Calculated properties

Q: What does r²SCAN+rVV10 give for SiMe2(NMe2)2 adsorbed on hydroxylated α-Al2O3(0001), with 15.3 bridging OH per nm² (coverage 0.73 per nm², intact)?
A: The deformation energy of the surface is 0.05 eV, the molecular deformation energy on adsorption is 0.29 eV, the interaction energy between the deformed adsorbate and the deformed surface is -1.17 eV and the E_ads,nl (nonlocal dispersion part of the adsorption energy) is -0.57 eV.

Task: estimate the r²SCAN+rVV10 result for pyridine adsorbed on hydroxylated wurtzite ZnO(10-10), with 3.0 terminal OH, 3.0 bridging OH and 3.0 H2O per nm² (coverage 0.75 per nm², intact).
Answer: deformation energy of the surface 0.08 eV, molecular deformation energy on adsorption 0.01 eV, interaction energy between the deformed adsorbate and the deformed surface -0.73 eV and E_ads,nl (nonlocal dispersion part of the adsorption energy) -0.28 eV

Q: What does r²SCAN+rVV10 give for (2,4-dimethylpentadienyl)(ethylcyclopentadienyl)ruthenium adsorbed on amorphous SiO2 with 4.1 OH per nm² (coverage 0.69 per nm², intact) (remark: one small patch, and a learned potential made the glass; the surface is metastable, as it has a lower form)?
A: The deformation energy of the surface is 0.15 eV, the molecular deformation energy on adsorption is 0.10 eV, the interaction energy between the deformed adsorbate and the deformed surface is -1.49 eV and the E_ads,nl (nonlocal dispersion part of the adsorption energy) is -0.61 eV.

Task: estimate the r²SCAN+rVV10 result for dimethylamine (DMA) on clean Cu(111) (coverage 1.14 per nm², intact).
Answer: deformation energy of the surface 0.09 eV, molecular deformation energy on adsorption 0.02 eV, interaction energy between the deformed adsorbate and the deformed surface -1.17 eV and E_ads,nl (nonlocal dispersion part of the adsorption energy) -0.33 eV

Q: What does r²SCAN+rVV10 give for SiF4 adsorbed on Ru(0001) precovered with 1 ML H in fcc hollows (coverage 0.99 per nm², intact)?
A: The deformation energy of the surface is 0.00 eV, the molecular deformation energy on adsorption is 0.00 eV, the interaction energy between the deformed adsorbate and the deformed surface is -0.28 eV, the E_ads,nl (nonlocal dispersion part of the adsorption energy) is -0.21 eV, the change in zero-point energy upon adsorption is 0.01 eV and the highest normal-mode wavenumber of the adsorbate in the harmonic approximation is 1024 cm^-1.

Task: estimate the r²SCAN+rVV10 result for Ti(OiPr)4 adsorbed on bare monoclinic HfO2(-111) (coverage 0.57 per nm², intact).
Answer: deformation energy of the surface 0.61 eV, molecular deformation energy on adsorption 1.19 eV, interaction energy between the deformed adsorbate and the deformed surface -5.74 eV and E_ads,nl (nonlocal dispersion part of the adsorption energy) -1.19 eV

Task: estimate the r²SCAN+rVV10 result for Hf(NEtMe)4 adsorbed on a free monolayer of MoS2, with one top S in 16 missing (coverage 0.72 per nm², intact) (remark: the gap nearly closes, so it's sensitive to the cell and method).
Answer: deformation energy of the surface 0.00 eV, molecular deformation energy on adsorption 0.07 eV, interaction energy between the deformed adsorbate and the deformed surface -1.01 eV and E_ads,nl (nonlocal dispersion part of the adsorption energy) -0.77 eV

Q: What does r²SCAN+rVV10 give for SiCl4 adsorbed on a free sheet of graphene (coverage 0.77 per nm², intact)?
A: The deformation energy of the surface is 0.00 eV, the molecular deformation energy on adsorption is 0.00 eV, the interaction energy between the deformed adsorbate and the deformed surface is -0.38 eV, the E_ads,nl (nonlocal dispersion part of the adsorption energy) is -0.26 eV, the change in zero-point energy upon adsorption is 0.01 eV and the highest normal-mode wavenumber of the adsorbate in the harmonic approximation is 614 cm^-1.